First-principles data

compound, space group, theory, result, lab value
KEu2CuS6, #70, r²SCAN, magnetic moment on the copper atom -0.20 μB, -
RbPu(AsO4)2, #12, r2SCAN+U, magnetic moment on the plutonium atom 2.80 μB, -
Ag3Sb4F24, #220, r²SCAN, magnetic moment on the silver atom 0.26 μB, -
TaW2Se4S2, #160, r2SCAN+rVV10, magnetic moment on the tantalum atom 0.25 μB, -
Ca2MgFeO6, #12, r2SCAN+U, magnetic moment on the iron atom 2.52 μB, -
Sc6Ag2CO, #225, r²SCAN, magnetic moment on the scandium atom 0.14 μB; magnetic moment on the silver atom 0.08 μB; magnetic moment on the carbon atom -0.05 μB, -
NaCrSnF6, #163, r2SCAN+U, magnetic moment on the chromium atom 2.42 μB, -
Fe3Cu, Cmmm, r²SCAN, magnetic moment on the copper atom 0.08 μB, -
Sr2Sc2Bi2S, #139, r2SCAN+rVV10, magnetic moment on the strontium atom 0.04 μB; magnetic moment on the scandium atom 0.30 μB, -
K2NpCl6, #12, r2SCAN+U, magnetic moment on the neptunium atom 2.87 μB, -
YZrFe10, #47, r²SCAN, magnetic moment on the yttrium atom -0.36 μB; magnetic moment on the zirconium atom -0.66 μB, -
Ti2VTe4, #12, r2SCAN+rVV10, magnetic moment on the titanium atom -0.72 μB; magnetic moment on the vanadium atom 2.37 μB, -
V3Fe4, #148, r²SCAN, magnetic moment on the vanadium atom -1.39 μB, -
MnNi4, Immm, r²SCAN, magnetic moment on the manganese atom 3.60 μB, "Ni0.8Mn0.2 (alloy): ordered moment 0.98 μB (for Mn, 96 K, in 20 kOe field, neutron diffuse scattering)"
SrNbNiAs2, #119, r²SCAN, magnetic moment on the niobium atom 0.24 μB; magnetic moment on the nickel atom 0.11 μB, -
VNi5Rh6, #71, r²SCAN, magnetic moment on the vanadium atom -0.77 μB, -
CsCl-type GdCd, Pm-3m, r²SCAN, magnetic moment on the gadolinium atom 7.39 μB; magnetic moment on the cadmium atom 0.04 μB, -
K3Pu3TeS8, #166, r2SCAN+rVV10, magnetic moment on the plutonium atom 4.73 μB; magnetic moment on the tellurium atom 0.04 μB, -
CsRb2PuBr5, Immm, r2SCAN+rVV10, magnetic moment on the plutonium atom 5.39 μB, -
Li5CrI8, #65, r2SCAN+U+rVV10, magnetic moment on the chromium atom 3.22 μB, -
Y2RhIr, #123, r²SCAN, magnetic moment on the iridium atom 0.23 μB, -
MnRh5Ir2, #139, r²SCAN, magnetic moment on the manganese atom 3.75 μB; magnetic moment on the iridium atom -0.19 μB, -
Rb4CaCe3S8, #166, r2SCAN+rVV10, magnetic moment on the cerium atom 0.71 μB, -
Sc3TaCo4, #47, r²SCAN, magnetic moment on the tantalum atom -0.25 μB, -